Simulation summary

## tetragonal NiCo2Ru2 in #107
PET-OMat-S (machine-learned potential) results
formation enthalpy: 0.16 eV/atom

## monoclinic ScSi2 in #12
hybrid DFT (HSE06) results
remark: doubtful: it includes the strain energy of another functional's geometry
formation enthalpy: -0.27 eV/atom

## cubic Ru3Ge in #225
DFT (r2SCAN) results
formation enthalpy: 0.15 eV/atom

## trigonal Pd2AsTe3 in #164
DFT-PBEsol results
formation enthalpy: -0.29 eV/atom